First-principles data

Calculations on VNbSi (P3m1, trigonal) with PET-OMAD-S (machine-learned potential) yield a bulk modulus of 153 GPa. Calculations on zinc-blende BeSe (F-43m) (at 12 GPa) with PBEsol yield a bulk modulus of 124 GPa. Measurements on BeSe (F-43m) at ambient pressure find a bulk modulus of 92.2 GPa. Calculations on antifluorite K2O (Fm-3m) with PBEsol yield a bulk modulus of 31 GPa. Calculations on antifluorite Mg₂Ge (under 3 GPa) with PBEsol yield a bulk modulus of 65 GPa. In experiments on Mg2Ge (Fm-3m) at ambient pressure, the bulk modulus is 54.6 GPa (Voigt average from measured stiffnesses). With PBEsol, we obtain for chalcopyrite AlAgS₂ a bulk modulus of 75 GPa. Calculations on cubic RuSe₂ with PBEsol yield a bulk modulus of 161 GPa. Calculations on half-Heusler PtTiGe with PBEsol yield a bulk modulus of 168 GPa. With PBEsol, we obtain for MoHfN (P3m1, trigonal) a bulk modulus of 239 GPa.